Relaxed structures from a DFT study of the aqueous equilibrium [Hg(C2H5NO2)(OH)(H2O)]⁺ + C2H4NO2⁻ ⇌ [Hg(C2H4NO2)2] + 2 H2O; ligand, in any protonation state: glycinate

They can include metastable forms and fragments. Learned potentials proposed many of the starting structures.

A dissolved species (4 C, 8 H, 1 Hg, 2 N and 4 O atoms, singlet), relaxed in B3LYP-D4 in a continuum of water:
19
pbc="F F F"
Hg 0.773 -0.057 0.182
N 1.458 -0.6 -1.791
C 0.463 -0.317 -2.847
C -0.371 0.951 -2.598
O -0.988 1.411 -3.583
O -0.412 1.421 -1.421
H 1.721 -1.591 -1.799
H 2.32 -0.07 -1.958
H -0.24 -1.163 -2.894
H 0.966 -0.233 -3.821
N 0.585 0.438 2.273
C -0.806 0.345 2.766
C -1.62 -0.794 2.129
O -1.206 -1.29 1.038
O -2.669 -1.125 2.723
H 0.962 1.377 2.435
H 1.192 -0.211 2.784
H -0.807 0.222 3.858
H -1.322 1.286 2.525

A dissolved species (4 C, 10 H, 1 Hg, 2 N and 5 O atoms, singlet), relaxed in B3LYP-D4 in a continuum of water:
22
pbc="F F F"
Hg 0.25 0.483 0.428
N -1.398 1.864 0.507
C -1.676 2.5 -0.799
C -0.414 2.806 -1.622
O -0.552 3.611 -2.569
O 0.66 2.205 -1.318
H -2.23 1.377 0.855
H -1.16 2.573 1.209
H -2.245 3.428 -0.648
H -2.294 1.81 -1.393
N 1.83 -0.904 0.758
C 1.543 -2.082 1.616
C 0.656 -3.131 0.931
O 0.21 -4.037 1.673
O 0.476 -3.036 -0.317
H 2.613 -0.374 1.155
H 2.135 -1.226 -0.168
H 2.497 -2.571 1.867
H 1.076 -1.746 2.55
O -0.955 -1.001 -1.38
H -0.444 -1.8 -1.097
H -0.579 -0.749 -2.238

A dissolved species (4 C, 12 H, 1 Hg, 2 N and 6 O atoms, singlet), relaxed in B3LYP-D4 in a continuum of water:
25
pbc="F F F"
Hg 0.048 -0.13 0.025
N -1.942 -0.975 0.232
C -3.014 -0.149 -0.361
C -2.616 0.552 -1.672
O -3.562 0.977 -2.375
O -1.387 0.687 -1.934
H -2.133 -1.148 1.223
H -1.907 -1.894 -0.22
H -3.908 -0.763 -0.54
H -3.279 0.639 0.36
N 2.085 0.6 -0.176
C 2.272 1.998 0.258
C 1.439 2.394 1.489
O 0.445 1.677 1.801
O 1.797 3.44 2.08
H 2.387 0.484 -1.148
H 2.665 -0.031 0.385
H 3.334 2.189 0.468
H 1.964 2.659 -0.566
O 1.006 -2.031 1.836
O 0.74 -2.292 -1.606
H 0.775 -1.682 2.711
H 1.692 -2.446 -1.508
H 0.647 -1.932 -2.502
H 0.453 -2.822 1.74

A dissolved species (4 C, 10 H, 1 Hg, 2 N and 5 O atoms, singlet), relaxed in B3LYP-D4 in a continuum of water:
22
pbc="F F F"
Hg -0.234 -0.149 -0.292
N -1.176 -1.969 0.376
C -0.944 -3.116 -0.527
C 0.436 -3.108 -1.206
O 0.815 -4.19 -1.705
O 1.075 -2.014 -1.253
H -2.179 -1.812 0.508
H -0.786 -2.158 1.306
H -1.699 -3.084 -1.326
H -1.069 -4.057 0.027
N 0.282 1.808 -0.963
C -0.363 2.961 -0.285
C 0.187 3.228 1.122
O -0.457 4.053 1.812
O 1.255 2.644 1.467
H 0.072 1.84 -1.966
H 1.302 1.89 -0.876
H -0.179 3.866 -0.886
H -1.447 2.797 -0.242
O 1.4 -0.034 1.76
H 1.449 0.954 1.708
H 2.26 -0.35 1.441

A dissolved species with 12 outer waters (4 C, 32 H, 1 Hg, 2 N and 16 O atoms, singlet), relaxed in B3LYP-D4 in a continuum of water:
55
pbc="F F F"
Hg 0.132 0.086 2.028
N 1.429 -0.417 0.421
C 0.814 -0.41 -0.919
C -0.329 0.592 -1.096
O -0.597 0.937 -2.279
O -0.965 0.979 -0.079
H 1.848 -1.345 0.598
H 2.159 0.314 0.485
H 0.393 -1.405 -1.121
H 1.585 -0.214 -1.675
N -0.735 0.925 3.806
C -2.203 0.785 3.867
C -2.711 -0.564 3.339
O -1.924 -1.235 2.596
O -3.873 -0.894 3.645
H -0.45 1.912 3.829
H -0.295 0.472 4.613
H -2.555 0.925 4.898
H -2.651 1.571 3.24
O -1.181 3.451 1.117
H -1.173 2.591 0.642
H -1.189 4.121 0.393
O -1.301 5.139 -1.076
H -1.583 4.437 -1.717
H -0.425 5.422 -1.381
O -0.963 -3.095 -2.646
H -1.387 -2.236 -2.503
H -0.104 -2.879 -3.098
O 1.091 3.166 2.553
H 0.272 3.36 2.022
H 1.379 4.021 2.904
O -2.182 3.106 -2.671
H -1.628 2.294 -2.527
H -2.15 3.268 -3.625
O 2.12 -3.195 0.456
H 1.22 -3.586 0.267
H 2.542 -3.783 1.099
O -0.284 -4.17 -0.186
H -1.033 -3.965 0.424
H -0.542 -3.782 -1.056
O -2.424 -3.614 1.462
H -2.537 -4.266 2.17
H -2.295 -2.744 1.928
O 0.833 0.143 -4.447
H 1.613 0.715 -4.497
H 0.343 0.447 -3.639
O 2.903 2.046 0.772
H 3.781 2.081 1.178
H 2.299 2.468 1.431
O 1.392 -2.506 -3.872
H 2.1 -2.535 -3.187
H 1.271 -1.55 -4.087
O 3.381 -2.684 -1.93
H 2.962 -2.88 -1.057
H 3.804 -1.82 -1.813

A dissolved species with 12 outer waters (4 C, 36 H, 1 Hg, 2 N and 18 O atoms, singlet), relaxed in B3LYP-D4 in a continuum of water:
61
pbc="F F F"
Hg -0.042 0.074 0.392
N -1.81 -0.955 0.988
C -3.073 -0.492 0.384
C -2.947 0.025 -1.052
O -3.986 0.042 -1.748
O -1.811 0.442 -1.438
H -1.881 -0.923 2.024
H -1.61 -1.938 0.736
H -3.814 -1.303 0.407
H -3.466 0.343 0.984
N 1.854 0.813 -0.238
C 2.327 2.041 0.426
C 1.924 2.16 1.901
O 0.859 1.591 2.279
O 2.665 2.86 2.633
H 1.823 0.958 -1.263
H 2.494 0.02 -0.066
H 3.42 2.109 0.345
H 1.892 2.91 -0.092
O 1.493 -2.667 2.186
O 1.04 -2.808 -1.621
H 1.209 -1.946 2.797
H 1.781 -2.392 -1.127
H 0.649 -2.103 -2.191
H 0.692 -2.955 1.696
O -1.746 -1.198 -5.365
H -2.469 -0.593 -5.046
H -2.159 -2.072 -5.437
O -2.262 2.987 -4.658
H -1.682 2.971 -5.433
H -1.65 2.958 -3.878
O -0.565 -3.483 0.442
H -0.828 -4.413 0.383
H -0.021 -3.296 -0.372
O -3.603 0.551 -4.44
H -3.723 0.409 -3.469
H -3.151 1.424 -4.518
O 3.002 -1.792 0.125
H 3.886 -2.186 0.157
H 2.525 -2.116 0.936
O 2.138 0.161 6.125
H 2.207 1.121 5.882
H 1.59 0.144 6.925
O 2.264 2.764 5.309
H 2.39 2.812 4.322
H 3.001 3.269 5.683
O -1.94 -0.852 3.87
H -0.956 -0.803 3.983
H -2.193 -1.715 4.23
O -0.704 2.78 -2.416
H 0.151 2.389 -2.703
H -1.18 2.012 -2.029
O 0.765 -0.61 3.877
H 0.845 0.22 3.351
H 1.245 -0.421 4.721
O 1.538 1.251 -3.078
H 2.193 1.324 -3.788
H 0.998 0.441 -3.272
O -0.141 -0.857 -3.178
H -0.797 -0.429 -2.581
H -0.653 -1.061 -4
